Calculated properties

3C-SiC [F-43m], Mg on the C site (Mg(C)), charge state +4, Mg relaxed off-center, resembling an interstitial–vacancy pair, free-carrier scattering neglected | HSE06 (partly with r2SCAN force constants) + T-matrix and Boltzmann transport (remark: the same calculation in r2SCAN missed its lab check on dopants that give free carriers; the defect's scattering is probably a little low; may not be converged in the phonon mesh; from a small supercell, whose images affect the defect strongly) | lattice thermal conductivity κ_L (300 K, 1e17 defects/cm³) 536 W/(m K) | k_L (300 K, defect conc. 1e18 cm⁻³) 502 W/(m K) | phonon contribution to the thermal conductivity at room temperature with 1 × 10¹⁹ defects per cm³ 377 W/(m K) | κ_ph (T = 300 K, N_def = 1 × 10²⁰ cm⁻³) 182 W/(m K)
cubic diamond (C), Fe interstitial (Fe(i)), -2 charge state, excluding phonon scattering by free carriers | r2SCAN + T-matrix and Boltzmann transport (remark: this method missed its lab check on dopants that give free carriers) | lattice thermal conductivity κ_L (300 K, 1e17 defects/cm³) 2310 W/(m K) | k_L (300 K, defect conc. 1e18 cm⁻³) 2070 W/(m K) | phonon contribution to the thermal conductivity at room temperature with 1 × 10¹⁹ defects per cm³ 1200 W/(m K) | κ_ph (T = 300 K, N_def = 1 × 10²⁰ cm⁻³) 411 W/(m K)
wurtzite AlN, Ni on the Al site (Ni(Al)), neutral charge state, spin moment 3 μ_B, defect density 1×10²⁰ cm⁻³ | r2SCAN + T-matrix and Boltzmann transport (remark: this method missed its lab check; leaves out scattering by the defect's spin or reorientation) | phonon thermal conductivity normal to the c-axis at room temperature 187 W/(m K) | phonon thermal conductivity parallel to the c-axis at room temperature 181 W/(m K)
diamond-cubic Ge [Fd-3m], interstitial Ni, neutral | HSE06 (partly with r2SCAN force constants) + T-matrix and Boltzmann transport (remark: the same calculation in r2SCAN missed its lab check; rough, as an atom is too loosely held to be harmonic) | lattice thermal conductivity κ_L (300 K, 1e17 defects/cm³) 66.4 W/(m K) | k_L (300 K, defect conc. 1e18 cm⁻³) 66.0 W/(m K) | phonon contribution to the thermal conductivity at room temperature with 1 × 10¹⁹ defects per cm³ 62.3 W/(m K) | κ_ph (T = 300 K, N_def = 1 × 10²⁰ cm⁻³) 46.6 W/(m K) | phonon thermal conductivity at room temperature and a defect density of 1 × 10²¹ cm⁻³ 24.2 W/(m K)
cubic BAs, Li interstitial (Li(i)), [defect] = 1×10²⁰ cm⁻³, q = +1, ignoring scattering from mobile carriers | r2SCAN + T-matrix and Boltzmann transport (remark: this method missed its lab check on dopants that give free carriers) | κ_L (300 K, massless defect, IFC perturbation only) 333 W/(m K)
bixbyite In2O3 [Ia-3], Fe on In's site, S6-symmetric In site, charge +2, 3 unpaired electrons, no free-carrier scattering | r2SCAN + T-matrix and Boltzmann transport (remark: this method missed its lab check on dopants that give free carriers; the defect's scattering is probably a little low; leaves out scattering by the defect's spin or reorientation; the change in the bonds probably reaches beyond the atoms calculated) | lattice thermal conductivity κ_L (300 K, 1e17 defects/cm³) 13.4 W/(m K) | k_L (300 K, defect conc. 1e18 cm⁻³) 13.4 W/(m K) | phonon contribution to the thermal conductivity at room temperature with 1 × 10¹⁹ defects per cm³ 13.2 W/(m K) | κ_ph (T = 300 K, N_def = 1 × 10²⁰ cm⁻³) 12.0 W/(m K) | phonon thermal conductivity at room temperature and a defect density of 1 × 10²¹ cm⁻³ 7.96 W/(m K)
zinc-blende BP [F-43m], Be on B's site, charge -1, no free-carrier scattering, 1e20 defects/cm³ | HSE06 (partly with r2SCAN force constants) + T-matrix and Boltzmann transport (remark: the same calculation in r2SCAN missed its lab check on dopants that give free carriers) | lattice thermal conductivity at room temperature with defect scattering from the mass difference only 534 W/(m K) | lattice thermal conductivity at room temperature with defect scattering from force-constant changes only 370 W/(m K)
rhombohedral ZnInGaO4 [R3m], Cr on the Ga site (Cr(Ga)), orientationally averaged, ordered configuration, 1×10²⁰ cm⁻³ defects in the +1 charge state with 2 unpaired electrons each, without scattering by free carriers | HSE06 (partly with r2SCAN force constants) + T-matrix and Boltzmann transport (remark: the same calculation in r2SCAN missed its lab check on dopants that give free carriers; the defect's scattering is probably a little low; leaves out scattering by the defect's spin or reorientation; the real, disordered material conducts heat much less well) | lattice thermal conductivity at room temperature with defect scattering from force-constant changes only 24.3 W/(m K)
zinc-blende GaP [F-43m], O on P's site, charge +1, no free-carrier scattering, 1e20 defects/cm³ | PBEsol (partly with r2SCAN force constants) + T-matrix and Boltzmann transport (remark: the same calculation in r2SCAN missed its lab check on dopants that give free carriers; rough, as an atom is too loosely held to be harmonic) | lattice thermal conductivity at room temperature with defect scattering from the mass difference only 92.4 W/(m K)
cubic MgO [Fm-3m], Ga on the Mg site (Ga(Mg)), [defect] = 1×10²⁰ cm⁻³, q = +1, ignoring scattering from mobile carriers | HSE06 (partly with r2SCAN force constants) + T-matrix and Boltzmann transport (remark: the same calculation in r2SCAN missed its lab check on dopants that give free carriers; the defect's scattering is probably a little low) | lattice thermal conductivity at room temperature with defect scattering from force-constant changes only 51.6 W/(m K)
β-Si3N4, Li on the Si site (Li(Si)), defect charge -3, conc. 1E20 cm-3, w/o free-carrier scattering, directional avg. | HSE06 (partly with r2SCAN force constants) + T-matrix and Boltzmann transport (remark: the same calculation in r2SCAN missed its lab check on dopants that give free carriers; the defect's scattering is probably a little low; this method makes the pure crystal's conductivity far too high) | lattice thermal conductivity at room temperature with defect scattering from force-constant changes only 89.6 W/(m K)
hexagonal GaN, Zn interstitial (Zn(i)), defect charge +2, conc. 1E20 cm-3, w/o free-carrier scattering, directional avg. | PBEsol (partly with r2SCAN force constants) + T-matrix and Boltzmann transport (remark: the same calculation in r2SCAN missed its lab check on dopants that give free carriers; the defect's scattering is probably a little low) | lattice thermal conductivity at room temperature with a boundary scattering length of 20 nm 13.7 W/(m K) | lattice thermal conductivity at room temperature with a boundary scattering length of 100 nm 26.8 W/(m K) | lattice thermal conductivity at room temperature with a boundary scattering length of 1000 nm 48.9 W/(m K)
α-Al2O3 [R-3c], Ag on the Al site (Ag(Al)), 1×10²⁰ cm⁻³ defects in the -2 charge state, Ag displaced from the lattice site on relaxation, without phonon–carrier scattering | PBEsol (partly with r2SCAN force constants) + T-matrix and Boltzmann transport (remark: the same calculation in r2SCAN missed its lab check on dopants that give free carriers; the defect's scattering is probably a little low; may not be converged in the phonon mesh) | phonon thermal conductivity normal to the c-axis at room temperature 24.0 W/(m K) | phonon thermal conductivity parallel to the c-axis at room temperature 24.4 W/(m K)
beta-Ga2O3 [C2/m], W on Ga's site, octahedral Ga site, charge +3, no free-carrier scattering, 1e20 defects/cm³, averaged over directions | PBEsol (partly with r2SCAN force constants) + T-matrix and Boltzmann transport (remark: the same calculation in r2SCAN missed its lab check on dopants that give free carriers; the defect's scattering is probably a little low; the change in the bonds probably reaches beyond the atoms calculated) | lattice thermal conductivity at room temperature with a boundary scattering length of 20 nm 4.33 W/(m K) | lattice thermal conductivity at room temperature with a boundary scattering length of 100 nm 5.93 W/(m K) | lattice thermal conductivity at room temperature with a boundary scattering length of 1000 nm 8.07 W/(m K)
cubic GaAs, Ru on the Ga site (Ru(Ga)), [defect] = 1×10²⁰ cm⁻³, q = +1, ignoring scattering from mobile carriers | r2SCAN + T-matrix and Boltzmann transport (remark: this method missed its lab check on dopants that give free carriers; the defect's scattering is probably a little low) | lattice thermal conductivity at room temperature with a boundary scattering length of 20 nm 6.34 W/(m K) | lattice thermal conductivity at room temperature with a boundary scattering length of 100 nm 13.9 W/(m K) | lattice thermal conductivity at room temperature with a boundary scattering length of 1000 nm 25.8 W/(m K)
diamond cubic Si [Fd-3m], Al on a lattice site (Al(Si)), [defect] = 1×10²⁰ cm⁻³, q = -1, ignoring scattering from mobile carriers | HSE06 (partly with r2SCAN force constants) + T-matrix and Boltzmann transport (remark: the same calculation in r2SCAN missed its lab check on dopants that give free carriers) | lattice thermal conductivity at room temperature with a boundary scattering length of 20 nm 16.3 W/(m K) | lattice thermal conductivity at room temperature with a boundary scattering length of 100 nm 37.7 W/(m K) | lattice thermal conductivity at room temperature with a boundary scattering length of 1000 nm 74.1 W/(m K)